Simulation summary

Within ωB97M(2) with measured sublimation enthalpies, the reaction 1/2 [RuCl2(CO)3]2(g) + HCHO(g) → Ru(s) + 4 CO(g) + 2 HCl(g) (remark: the same calculation in ωB97M-V missed its lab check) is found to have a ΔH_298K for the reaction of 2.51 eV.
MoO2Cl2(g) + 3 CH3CH2OH(g) → Mo(s) + 3 CH3CHO(g) + 2 HCl(g) + 2 H2O(g) was studied in ωB97M-V with measured sublimation enthalpies (remark: this method missed its lab check), where its ΔH_298K for the reaction equals 1.05 eV.